LaY3Ag2 [P4/mmm], Ca substituting for Y (8-fold site), 1 in 12
functional: PBEsol
density of states N(E) averaged over approximately E_F ± 0.4 eV: 1.042 states/eV per atom

Ti2CrIr [P4/mmm], neutral Ti-on-Ir antisite, 32-atom cell
functional: HSE06
remark: doubtful: the average over energy may be far from the value at the Fermi level itself, and can even change the other way
density of states N(E) averaged over approximately E_F ± 0.4 eV: 0.647 states/eV per atom

InVTiC [P-3m1], neutral titanium monovacancy, calculated in a cell of 32 atoms
functional: PBEsol
density of states N(E) averaged over approximately E_F ± 0.4 eV: 0.621 states/eV per atom

Zr3Ta5C8 [Cm], neutral Ta vacancy (site 4 of 5), 48-atom cell
functional: r2SCAN
density of states N(E) averaged over approximately E_F ± 0.4 eV: 0.245 states/eV per atom

Al3ScCu4Sr4N4 [I4mm]
functional: r2SCAN
density of states N(E) averaged over approximately E_F ± 0.4 eV: 0.255 states/eV per atom
mixing enthalpy with respect to P4/nmm SrCuAlN and P4/nmm SrCuScN: 0.930 meV per atom

Co6FeMn5 [Cmmm], neutral cobalt monovacancy (next to 2 Fe and 6 Mn), calculated in a cell of 36 atoms
functional: r²SCAN+rVV10
density of states N(E) averaged over approximately E_F ± 0.4 eV: 0.835 states/eV per atom
DOS spin polarization near E_F: 42.33 %
net magnetic moment of the simulation cell (spin only): 74.45 μB
largest local magnetic moment (spin contribution): 3.243 μB

TaNbMnRu3 [I4/mmm]
functional: AM05
density of states N(E) averaged over approximately E_F ± 0.4 eV: 0.716 states/eV per atom
DOS spin polarization near E_F: 14.11 %
largest local magnetic moment (spin contribution): 3.525 μB

Sn2Ni2ScLa [P-3m1], arsenic incorporated on the tin sublattice, x_As = 25%
functional: WC
density of states N(E) averaged over approximately E_F ± 0.4 eV: 0.621 states/eV per atom

Ni4Sc3Ge2Si2 [Immm], neutral germanium-on-silicon antisite, calculated in a cell of 33 atoms
functional: r2SCAN
density of states N(E) averaged over approximately E_F ± 0.4 eV: 0.478 states/eV per atom

InLa3Mg2 [C2/m], germanium incorporated on the indium sublattice, 1/4 substitution
functional: r2SCAN
density of states N(E) averaged over approximately E_F ± 0.4 eV: 0.862 states/eV per atom

MoTiS2Se2 [Pm], iodine incorporated on the sulfur sublattice (site 3 of 4), x_I = 25%
functional: HISS
density of states N(E) averaged over approximately E_F ± 0.4 eV: 0.392 states/eV per atom

Zn7Cu2La3 [C2/m]
functional: HISS
density of states N(E) averaged over approximately E_F ± 0.4 eV: 0.486 states/eV per atom